With PBE, we obtain for trigonal GeSi$_{2}$ in P$\bar{3}$m1 (+3.6% biaxial strain in the (0001) plane) a cell volume per atom of 23 Å3/atom.
Calculations on Pt10PbSnSi2 in Pmmm (+3.6% shear strain between [100] and [010]) with PBEsol yield an average nearest-neighbor distance ⟨d$_{NN}$⟩ of 2.527 Å, a shortest Pb–neighbor distance in the first coordination shell of 2.847 Å and a distance from lead to the furthest atom in its first coordination sphere of 2.951 Å.
With PBEsol, we obtain for orthorhombic WNb in Cmmm a cell volume per atom of 16 Å3/atom.
With PET-OMat-S (machine-learned potential), we obtain for TaW5N6 in Pm (+1.6% biaxial strain in the (001) plane) an energy relative to the unstrained structure of 8.195 meV atom⁻¹ and an average of the two in-plane principal stresses (tension taken as positive) of 7.536 GPa.
Calculations on MgScSe2I in I-4m2 (+2.25% shear strain between [001] and [100]) with HSE06 yield a computed bandgap energy of 2.7 eV.
With PBEsol, we obtain for monoclinic Zn$_{6}$MgO$_{7}$ in C2/m (+2.4% uniaxial strain along [010]) (remark: doubtful) an orientationally averaged effective hole mass (harmonic average) of 0.924 m_0.
Calculations on rhombohedral Al$_{4}$NiPt$_{3}$ in R3 with PBEsol yield a density of states within about 0.2 eV of the Fermi energy of 0.203 states/eV per atom.
With PBEsol, we obtain for tetragonal Ti$_{2}$PbBaS$_{6}$ in P4/mmm a ρ of 4.955 g/cm^3, an average nearest-neighbor distance ⟨d$_{NN}$⟩ of 2.553 Å, an a of 4.740 Å, a lattice parameter c of 9.435 Å and an average distance from the Ba site to its 12 nearest neighbors of 3.379 Å.